formula & system & theory & remark & result \\
\hline
low-density a-InGaZnO$_{4}$ (ρ = 5.24 g/cm³) & O atom (bonded to 2 In, 1 Ga and 1 Zn at 1.98 to 2.13 Å), defect-free, melt-quenched sample 2 & DFT (r2SCAN) & such values missed their lab check; a learned potential made the glass & ¹⁷O quadrupole coupling C_Q (eQV_zz/h) -2.35 MHz; EFG asymmetry parameter η 0.38 \\
α-cristobalite SiO$_{2}$ (101) with silanol number α$_{OH}$ = 4.9 nm⁻² (single silanols) & C atom (in a molecule with no bond to the surface; bonded to 2 H and 2 C) of intact adsorbed (2,4-dimethylpentadienyl)(ethylcyclopentadienyl)ruthenium, adsorbed at a surface density of 0.61 × 10¹⁴ per cm² & HSE06 ΔSCF on r²SCAN+rVV10 geometries & not checked against measurements & core-level C 1s binding-energy shift (relative to C bonded to 2 H and 2 C in gaseous Ru(EtCp)(dmpd)) 0.05 eV \\